Computed values

Compound	Symmetry	Theory	Remark	Magnetic moment [μB per atom]
Pt5In6 intermetallic	#123	PBE	-	0.0
chromium oxide Cr8O11	#3	r²SCAN+U	-	0.0
barium yttrium selenide BaY2Se4	#8	HSEsol	-	0.0
CuO	C2/c	r2SCAN	-	0.0
O2Te	#7	r2SCAN	-	0.0
titanium vanadium oxide TiVO3	#148	r²SCAN+U	-	0.0
Mn2FeBe3 intermetallic	#164	r2SCAN	-	1.2
B2KNaO4	#31	HSE06	-	0.0
Cr2Fe3O12Si3 garnet	-	r²SCAN+U	the magnetic order is undecided	0.9
niobium tungsten sulfide Nb2W3S2	#139	r²SCAN+rVV10	-	0.0
cesium copper iron fluoride Cs2CuFeF6	#139	r²SCAN+U	-	0.0
K2Se3Te	#9	r²SCAN+rVV10	-	0.0
hexagonal NiO3Sr	#194	r²SCAN+U	-	0.0
iron bromide FeBr3	#1	PBE	-	0.6
O3SeSr	#62	r2SCAN	-	0.0
palladium osmium chloride PdOsCl7	#131	r2SCAN	-	0.0
CaSiH6	R-3	PBE	-	0.0
cesium gold selenide CsAuSe3	#15	r²SCAN+rVV10	-	0.0
thallium lutetium yttrium oxide Tl5Lu3Y2O10	#12	HSE06+D3	-	0.0
barium nickel oxide BaNi3O6	#162	r²SCAN+rVV10	-	0.0
Ca2Pt9B6	P6/mmm	r2SCAN	-	0.0
GdI2O4Re	#20	r2SCAN	-	0.0
Pb3WO6	P21/c	r2SCAN	-	0.0
tantalum nitride Ta2N3	#63	r2SCAN	-	0.0